Calculated properties

crystal & space group & case & theory & computed band gap [eV] & expt. \\
\hline
Sn5C4Ge & R3m & - & rev-vdW-DF2 & 0.00 & - \\
In2O3 & Pbcn & - & DFT-LDA & 1.07 & In2O3 (bixbyite, Ia-3): band gap 2.7 eV (indirect, from optical absorption, approximate) \\
ordered RuGe0.25Si0.75 & R3 & - & HSE06@PBE & 0.33 & - \\
1T-NbSe2 & P-3m1 & on the lattice of CrSe2 & r2SCAN meta-GGA & 0.00 & unstrained NbSe2 (P63/mmc): band gap 0 eV (a metal, no gap) \\
ordered InP0.5As0.5 & Pmn21 & - & PBE0 & 1.61 & - \\
As2CaCd2 & P-3m1 & - & GW (G0W0@PBE) & 0.81 & - \\
paraelectric LiNbO3 & - & - & DFT (PBE) & 2.57 & LiNbO3 (trigonal, R3c): band gap 4.2 eV (single crystal) \\
BrSSb & Pnma & +2.4% (100) biaxial strain & DFT-LDA & 1.47 & unstrained BrSSb (Pnma): optical gap 2.2 eV (approximate, light absorption) \\
Br4SnSr & P4/nmm & - & GW (G0W0@PBE) & 3.75 & - \\
ordered Si0.875Ge0.125 & P-43m & - & GFN1-xTB (tight binding) & 0.23 & - \\
MoSeTe & P-6m2 & -4.5% (0001) biaxial strain & HSE06@PBE & 0.58 & - \\
Al2Ga3InN6 & Cm & +1.5% biaxial strain in (001), no Poisson relaxation & HSE06@PBE & 2.66 & - \\